First-principles data

V_O–H complex near the SiO2/GaN(1-100) interface, within non-crystalline SiO2, 0.7 Å from interface no. 1; HSE06 (remark: one site in one model; not checked against measurements); passivation energy referenced to molecular H2 (negative = exothermic, EF at mid-gap of GaN) -0.84 eV